TaNi2Cu in I-4m2 was studied in r²SCAN+rVV10, where its computed VBM–CBM gap equals 0.0 eV.